Calculated properties

With DFT-PBEsol, we obtain for orthorhombic Bi3KCs (space group Fmmm) (remark: without LO-TO splitting) a maximum zone-center phonon frequency (no LO-TO splitting) of 130 cm⁻¹.